Hf3 O8 Si1 in P-43m, lattice fixed to that of Hf3TiO8 by HSE06 → calculated electronic band gap 5.8 eV
Cd1 Cu1 Ga1 O3 in P3m1, under 8 GPa pressure by r2SCAN → N(E) within ~0.2 eV of E_F 0.645 states/eV per atom
O4 Ti1 V1 in Pc, +3% (010) biaxial strain by PBEsol → N(E) within ~0.4 eV of E_F 0.345 states/eV per atom, maximum site-projected spin moment 0.954 Bohr magnetons, strain energy 14.05 meV atom⁻¹, ⟨σ_∥⟩ (tension positive) 7.930 GPa
Fe7Co3Pd3Ni in P4mm by PBE → maximum site-projected spin moment 2.971 Bohr magnetons
Cd1 S1 Sn1 Te1 in R3m by PET-OMat-S (machine-learned potential) → C11 61.67 GPa, C12 33.18 GPa, C13 17.76 GPa, C33 29.37 GPa, C44 0.42 GPa
Cl1 N1 Zr1, 2D form, in-plane uniaxial ε = +0.75%, ⊥ shortest lattice translation by PBEsol (remark: without LO-TO splitting) → maximum zone-center phonon frequency (no LO-TO splitting) 656 cm-1
Hf1 O6 Pb2 Zr1 in P4/mmm, under 16 GPa pressure by PBE → calculated direct band gap 2.433 eV
bromellite (BeO) by PBE → unit cell dimension a 2.713 Å, c-axis length 4.407 Å, mass density 2.956 g cm⁻³, average nearest-neighbor distance 1.657 Å, shortest O–X distance (X in the first shell) 1.657 Å, first-shell O bond distance (max.) 1.665 Å [lab value: a = 2.68, c = 4.37 Å (wurtzite), density = 3000 kg/m³, or 3 g/cm³ (300 K)]
Lu1 O4 P1 in I41/amd, lattice fixed to that of LaPO4 by r2SCAN (remark: without LO-TO splitting) → maximum zone-center phonon frequency (no LO-TO splitting) 940 cm-1
Ge1 Mo1 Si3 W1 in Amm2 by PBE (remark: doubtful: it includes the strain energy of another functional's geometry) → E_form -0.2 eV per atom
Nb1 O8 Ti1 V1 W1 in Cm by MACE-MPA-0 (machine-learned potential) → lowest Γ-point phonon frequency excluding acoustic modes (imaginary reported as negative) 84.01 cm-1
As1 Br1 Na1 Y1 in R3m, -2% (0001) biaxial strain by LDA → calculated electronic band gap 1.7 eV